DFT results

Compound & Symmetry & Functional & Remark & Result \\
\hline
P63/mmc Sr(0001) grown on P41212 SiO2(101) & - & r2SCAN+rVV10 & - & shortest interfacial contact distance 2.35 Å; interface dipole (ID) -2.86 eV \\
R-3m Sr3V2O8(01-12)/Fd-3m Si(100) heterostructure, lattice match 2 & - & r2SCAN+rVV10 with HSE06 band edges & - & valence band offset of the film with respect to the substrate -4.07 eV; conduction band offset of the film with respect to the substrate 0.0443 eV \\
R-3 CrCl3(0001) grown on P3121 BaZnO2(0001) & - & r2SCAN+rVV10 & - & ideal work of separation 0.359 J/m2; shortest interfacial contact distance 2.75 Å; interface dipole (ID) 0.371 eV \\
CdTe(001)/Tm interface & - & r²SCAN & - & interfacial energy σ -2.06 J/m2 \\
Fm-3m TiN(100) grown on R-3m RbTmO2(10-14), lattice match 2 & - & r2SCAN+rVV10 & - & shortest interfacial contact distance 2.05 Å; interface dipole (ID) 2.08 eV \\
Be16NiTa2 & R3m & r²SCAN & - & D_calc 5.58 g/cm3; energy relative to competing phases -23 meV/atom; cohesive energy (E_coh) 4.54 eV/atom; electronic density of states at the Fermi level N(EF) 0.19 per eV per atom \\
Fm-3m LuS(100) grown on Fm-3m BaSe(100) & - & r2SCAN+rVV10 & this method failed a lab check: work of separation & ideal work of separation 0.517 J/m2 \\
P63/mmc MoTe2(0001)/P-3m1 CaO2H2(0001) heterostructure & - & r2SCAN+rVV10 with HSE06 band edges & - & valence band offset of the film with respect to the substrate 1.22 eV; conduction band offset of the film with respect to the substrate -3.72 eV \\
MgS0.0625Se0.5625Te0.375/Cd0.9375Mg0.0625S0.1875Se0.8125 on GaSb(001) & - & HSE06 + spin-orbit coupling & - & conduction band offset of the second layer with respect to the first layer -1.29 eV; valence band offset of the first layer with respect to the second layer 0.0180 eV; calculated energy gap of the first layer 2.83 eV; calculated energy gap of the second layer 1.56 eV \\
Pm-3m CoAl(110) grown on R3c Ag3AsS3(11-20) & - & r2SCAN+rVV10 & this method failed a lab check: work of separation & ideal work of separation 1.74 J/m2 \\
Pm-3m YMg(100) on I-42d ZnSnAs2(100) & - & r2SCAN+rVV10 & this method failed a lab check: work of separation & ideal work of separation 2.91 J/m2 \\
BeTe(001)/PdIn interface & - & r2SCAN with HSE06 band edges & this method failed a lab check: a barrier's change between two contacts on one III–V crystal; this method failed a lab check: a barrier's change between two nitrides or other such compounds on Si or Ge & electron injection barrier 1.76 eV; hole injection barrier 0.646 eV \\
F-43m AlAs(110)/Ia-3 La2O3(110) heterostructure & - & r2SCAN+rVV10 with HSE06 band edges & - & valence band offset of the film with respect to the substrate 2.67 eV; conduction band offset of the film with respect to the substrate -0.264 eV \\
Fm-3m LaH2(111) contact to P-1 In4Sn3O12(001) & - & r2SCAN+rVV10 with HSE06 band edges & this method failed a lab check: a barrier's change between two metals on one substrate & electron injection barrier -0.874 eV; hole injection barrier 3.65 eV \\
MgI2/ZrNCl bilayer & - & r2SCAN+rVV10 with HSE06 band edges & - & conduction band offset of the top layer with respect to the bottom layer 2.06 eV \\
MgBr2/HfS3 bilayer & - & r2SCAN+rVV10 with HSE06 band edges & - & conduction band offset of the top layer with respect to the bottom layer 2.47 eV \\